formula  space group  system  functional  remark  result
Ag5Cu2  I4/mmm  Mg substituting for Ag (site 3 of 3), 1 in 25  r2SCAN  -  electronic DOS in a window of about ±0.4 eV centered on the Fermi energy 0.272 states/eV per atom
Cu$_3$AgZn$_2$Ge$_2$Se$_8$  No. 5  -  r2SCAN  -  mean Ag–neighbor distance (4 nearest neighbors) 2.578 Å; mean Cu–neighbor distance (4 nearest neighbors) 2.403 Å
SrCaAg$_2$  No. 51  neutral Ca vacancy ($\mathrm{V_{Ca}}$), supercell of 32 atoms  PBEsol  -  electronic DOS in a window of about ±0.4 eV centered on the Fermi energy 0.548 states/eV per atom
VHfTaC$_3$ (1 1 0)  No. 107  6.6-Å-thick slab  HSE06  -  calculated band gap E$_g$ 0.00 eV
Sc$_2$AgGa  No. 123  -  r2SCAN  -  electronic DOS in a window of about ±0.4 eV centered on the Fermi energy 0.670 states/eV per atom
L12 Fe$_3$Pt  No. 221  Ti replacing Pt ($\mathrm{Ti_{Pt}}$), on 1 of 8 sublattice sites  PBEsol  doubtful  energy of substitution 0.02 eV
AgInSe2  R3m  (11-20) surface, 6.5 Å film  r2SCAN  -  average nearest-neighbor distance 2.546 Å; extent of the slab's atomic coordinates along the surface normal 5.098 Å; shortest nearest-neighbor distance 2.485 Å
NbCo$_2$  No. 227  Sc replacing Nb ($\mathrm{Sc_{Nb}}$), on 1 of 8 sublattice sites  AM05  -  electronic DOS in a window of about ±0.4 eV centered on the Fermi energy 1.460 states/eV per atom; spin polarization near the Fermi level -4.27 %
RbLiO  No. 62  Se replacing O ($\mathrm{Se_{O}}$), on 1 of 8 sublattice sites  SCAN+rVV10  -  calculated largest gap near E$_F$ 2.572 eV; calculated electronic gap between occupied and empty levels 2.572 eV
Ce$_2$NiGa$_{10}$  No. 139  neutral Ga vacancy ($\mathrm{V_{Ga}}$) (site 2 of 4), supercell of 26 atoms  r2SCAN  -  maximum spin magnetic moment on a single atom 0.744 μ_B
triiron aluminide (1 0 0)  No. 139  8.0-Å-thick slab  EAM (force field)  -  surface energy γ 1.48 J/m^2
Ag$_8$In$_2$Sn  No. 12  -  r2SCAN  -  lattice parameter a 15.15 Å; unit cell dimension b 4.229 Å; unit-cell parameter c 6.668 Å; density ρ 9.776 g/cm3; average nearest-neighbor distance 2.920 Å; β (conventional cell) 105.7 deg
Nb$_2$V$_3$Tl  No. 38  -  r2SCAN  -  calculated band gap E$_g$ 0.00 eV
Ru$_2$Rh$_3$Pt$_4$ (1 0 0)  No. 12  21.8-Å-thick slab  r2SCAN  -  electronic DOS in a window of about ±0.2 eV centered on the Fermi energy 1.324 states/eV per atom
Rh$_2$PtNi  No. 123  -  PBEsol  -  electronic DOS in a window of about ±0.4 eV centered on the Fermi energy 1.441 states/eV per atom; maximum spin magnetic moment on a single atom 0.818 μ_B
BaMgAsH  No. 156  Ge replacing As ($\mathrm{Ge_{As}}$), on 1 of 9 sublattice sites  DSH  doubtful  calculated largest gap near E$_F$ 1.366 eV